Simulation summary

[r²SCAN] Fe3Ir4Ga [P4/mmm] (remark: without LO-TO splitting): highest phonon wavenumber at q = 0 (without LO–TO splitting) = 289 1/cm
[BEEF-vdW] VNb2 [I4/mmm, No. 139], lattice fixed to that of VMo2 (remark: without LO-TO splitting): highest phonon wavenumber at q = 0 (without LO–TO splitting) = 240 1/cm
[SevenNet-l3i5 (machine-learned potential)] SrLaZn2Ga2 [P-3m1, No. 164] (remark: without LO-TO splitting): highest phonon wavenumber at q = 0 (without LO–TO splitting) = 145 1/cm
[GGA-PBEsol] NiAuIn [Imma, No. 74] (remark: without LO-TO splitting): highest phonon wavenumber at q = 0 (without LO–TO splitting) = 254 1/cm
[PBEsol+D3(BJ)] Sb2Se2Te [R-3m, No. 166], +4.5% shear, axes [11-20] and [0001] (remark: without LO-TO splitting): highest phonon wavenumber at q = 0 (without LO–TO splitting) = 199 1/cm
[HSE] LaMnCo2 [R-3m, No. 166] (remark: doubtful: it relaxed to a cell whose proportions differ from the given one's by over 8%; without LO-TO splitting): highest phonon wavenumber at q = 0 (without LO–TO splitting) = 210 1/cm
[GGA-PBEsol] ordered In0.4Al0.6As0.8Sb0.2 [Cm, No. 8] (remark: without LO-TO splitting): highest phonon wavenumber at q = 0 (without LO–TO splitting) = 345 1/cm
[GGA-PBEsol] Fe2Co3Pt [P4mm] (remark: doubtful: it relaxed to a cell whose proportions differ from the given one's by over 8%; without LO-TO splitting): highest phonon wavenumber at q = 0 (without LO–TO splitting) = 288 1/cm
[r²SCAN] Sc2Se3 [Pnma] (remark: without LO-TO splitting): highest phonon wavenumber at q = 0 (without LO–TO splitting) = 274 1/cm
[HSE] SrCr2C2 [I4/mmm, No. 139] (remark: without LO-TO splitting): highest phonon wavenumber at q = 0 (without LO–TO splitting) = 584 1/cm
[r²SCAN] BaAlP2O8 [P-3m1, No. 164] (remark: without LO-TO splitting): highest phonon wavenumber at q = 0 (without LO–TO splitting) = 1087 1/cm
[GGA-PBEsol] InAl7N5AsP2 [Pm, No. 6], uniaxial strain ε = -2% along [010] (remark: without LO-TO splitting): highest phonon wavenumber at q = 0 (without LO–TO splitting) = 710 1/cm
[r²SCAN] CsSiTe3 [P-1, No. 2] (remark: without LO-TO splitting): highest phonon wavenumber at q = 0 (without LO–TO splitting) = 391 1/cm
[GGA-PBEsol] ordered In0.5Al1.5NAs [Cm, No. 8] (remark: without LO-TO splitting): highest phonon wavenumber at q = 0 (without LO–TO splitting) = 554 1/cm
[GGA-PBEsol] In2Ga5P7 [R3m, No. 160] (remark: without LO-TO splitting): highest phonon wavenumber at q = 0 (without LO–TO splitting) = 381 1/cm
[GGA-PBEsol] CaPN [P21/m] (remark: without LO-TO splitting): highest phonon wavenumber at q = 0 (without LO–TO splitting) = 949 1/cm
[EAM (force field)] L21 TiCu2Al, ε_biax = +2% in the (110) plane, all other strains zero (remark: without LO-TO splitting): highest phonon wavenumber at q = 0 (without LO–TO splitting) = 234 1/cm
[GGA-PBEsol] Zn4TaNbN6 [C2] (remark: without LO-TO splitting): highest phonon wavenumber at q = 0 (without LO–TO splitting) = 771 1/cm
[r²SCAN] Sn2CGe [R3m] (remark: without LO-TO splitting): highest phonon wavenumber at q = 0 (without LO–TO splitting) = 572 1/cm
[MACE-MPA-0 (machine-learned potential)] ZrAu [P4/nmm, No. 129] (remark: without LO-TO splitting): highest phonon wavenumber at q = 0 (without LO–TO splitting) = 198 1/cm
[GGA-PBEsol] CaCu2P4 [I4/mmm, No. 139] (remark: without LO-TO splitting): highest phonon wavenumber at q = 0 (without LO–TO splitting) = 506 1/cm
[r²SCAN] MgTi2O4 [Fd-3m], +2% biaxial strain in the (110) plane (remark: without LO-TO splitting): highest phonon wavenumber at q = 0 (without LO–TO splitting) = 632 1/cm
[PET-OMat-S (machine-learned potential)] BeCdHgTe3 [P3m1, No. 156] (remark: without LO-TO splitting): highest phonon wavenumber at q = 0 (without LO–TO splitting) = 453 1/cm
[r²SCAN] In2SnSe [I-42d, No. 122] (remark: without LO-TO splitting): highest phonon wavenumber at q = 0 (without LO–TO splitting) = 195 1/cm